Calculated properties

orthorhombic AgHgAsO₄ (Fdd2) was studied in r2SCAN+rVV10, with independent particles, where its optical constant k of the film at 365 nm equals 0.43 and its n (film, λ = 365 nm) equals 2.33.
Within r2SCAN, with independent particles, orthorhombic ordered Mg₀.₅Zn₀.₅Al (Cmcm) is found to have an optical constant k of the film at 365 nm of 4.29 and a n (film, λ = 365 nm) of 1.03.
PbTe2 (P-3m1) was studied in r2SCAN, with independent particles, where its optical constant k of the film at 365 nm equals 2.75 and its n (film, λ = 365 nm) equals 0.96.
monoclinic La₆Ir₃Sn (P2₁/m) was studied in r2SCAN, with independent particles, where its optical constant k of the film at 365 nm equals 2.47 and its n (film, λ = 365 nm) equals 2.81.
monoclinic Tl₂MnCl₄ (P2₁/m) was studied in r2SCAN+rVV10 with the gap of HSE06, with independent particles, where its optical constant k of the film at 365 nm equals 0.00 and its n (film, λ = 365 nm) equals 2.07.
Within r2SCAN, with independent particles, hexagonal Hf₂NS (P6₃/mmc) is found to have an optical constant k of the film at 365 nm of 2.59 and a n (film, λ = 365 nm) of 1.87.
tetragonal ThPd₄ (P4/m) was studied in r2SCAN, with independent particles, where its optical constant k of the film at 365 nm equals 2.75 and its n (film, λ = 365 nm) equals 3.02.
Within r2SCAN+rVV10, with independent particles, Mg6NiTe2 (P-62m) is found to have an optical constant k of the film at 365 nm of 2.55 and a n (film, λ = 365 nm) of 2.16.
hexagonal niobium diselenide (NbSe₂) (P6₃mc) was studied in r2SCAN, with independent particles, where its optical constant k of the film at 365 nm equals 1.15 and its n (film, λ = 365 nm) equals 3.33.
monoclinic Ba₁₁Cd₈Bi₁₄ (C2/m) was studied in r2SCAN, with independent particles, where its optical constant k of the film at 365 nm equals 2.69 and its n (film, λ = 365 nm) equals 2.47.
Within r2SCAN, with independent particles, PrRuSn (Pnma) is found to have an optical constant k of the film at 365 nm of 2.55 and a n (film, λ = 365 nm) of 2.81.
Within r2SCAN+rVV10 with the gap of HSE06, with independent particles, tetragonal Cs₂HgGeTe₄ (I4̄2m) is found to have an optical constant k of the film at 365 nm of 1.00 and a n (film, λ = 365 nm) of 2.65.
tetragonal Fe2B (I4/mcm) was studied in r2SCAN, with independent particles, where its optical constant k of the film at 365 nm equals 3.03 and its n (film, λ = 365 nm) equals 2.39.
stannite Cu₂ZnSiTe₄ was studied in r2SCAN with the gap of HSE06, with independent particles, where its optical constant k of the film at 365 nm equals 1.12 and its n (film, λ = 365 nm) equals 4.02.
tetragonal Sc₄CoRu (I422) was studied in r2SCAN, with independent particles, where its optical constant k of the film at 365 nm equals 2.81 and its n (film, λ = 365 nm) equals 2.46.
hexagonal Er₅HgTl₃ (P6₃/mcm) was studied in r2SCAN, with independent particles, where its optical constant k of the film at 365 nm equals 2.05 and its n (film, λ = 365 nm) equals 2.23.
monoclinic HgIn₄Te₃ (P2/c) was studied in r2SCAN+rVV10, with independent particles, where its optical constant k of the film at 365 nm equals 3.18 and its n (film, λ = 365 nm) equals 1.89.
SmTh3N4 (Pm-3m) was studied in r2SCAN, with independent particles, where its optical constant k of the film at 365 nm equals 0.57 and its n (film, λ = 365 nm) equals 2.30.
Within r2SCAN+U with the gap of HSE06, with independent particles, monoclinic V₅O₁₂ (P2₁/c) is found to have an optical constant k of the film at 365 nm of 0.11 and a n (film, λ = 365 nm) of 2.83.
Within r2SCAN+U with the gap of HSE06, with independent particles, orthorhombic YBiCr₂O₈ (F222) is found to have an optical constant k of the film at 365 nm of 0.17 and a n (film, λ = 365 nm) of 2.32.
Fe3CoB4 (Pm) was studied in r2SCAN, with independent particles, where its optical constant k of the film at 365 nm equals 2.15 and its n (film, λ = 365 nm) equals 2.44.
spinel zinc gallate (Fd3̄m) was studied in r2SCAN with the gap of HSE06, with independent particles, where its optical constant k of the film at 365 nm equals 0.00 and its n (film, λ = 365 nm) equals 1.97.
Within r2SCAN, with independent particles, hexagonal Ba₃CrS₅ (P6₃/mcm) is found to have an optical constant k of the film at 365 nm of 0.77 and a n (film, λ = 365 nm) of 2.79.
Within r2SCAN, with independent particles, TiCuSiAs (P4/nmm) is found to have an optical constant k of the film at 365 nm of 2.65 and a n (film, λ = 365 nm) of 3.15.
BaMn2As2 (I4/mmm) was studied in r2SCAN with the gap of HSE06, with independent particles, where its optical constant k of the film at 365 nm equals 1.89 and its n (film, λ = 365 nm) equals 3.20.
Within r2SCAN+U with the gap of HSE06, with independent particles, Zn4V2O9 (P21) is found to have an optical constant k of the film at 365 nm of 0.00 and a n (film, λ = 365 nm) of 2.27.
hcp magnesium (P6₃/mmc) was studied in r2SCAN, with independent particles, where its optical constant k of the film at 365 nm equals 3.19 and its n (film, λ = 365 nm) equals 0.23.
Within r2SCAN, with independent particles, orthorhombic CaRu₂IrB₂ (Cmmm) is found to have an optical constant k of the film at 365 nm of 2.16 and a n (film, λ = 365 nm) of 2.83.
Within r2SCAN, with independent particles, orthorhombic Y₅AsSe₄ (Immm) is found to have an optical constant k of the film at 365 nm of 0.75 and a n (film, λ = 365 nm) of 2.31.
orthorhombic TiCrAs₂ (Pmma) was studied in r2SCAN, with independent particles, where its optical constant k of the film at 365 nm equals 2.19 and its n (film, λ = 365 nm) equals 2.81.
Within r2SCAN+U with the gap of HSE06, with independent particles, cubic In₂V₂O₇ (Fd3̄m) is found to have an optical constant k of the film at 365 nm of 0.16 and a n (film, λ = 365 nm) of 2.68.
Within r2SCAN with the gap of HSE06, with independent particles, β-chromium arsenate is found to have an optical constant k of the film at 365 nm of 0.00 and a n (film, λ = 365 nm) of 2.05.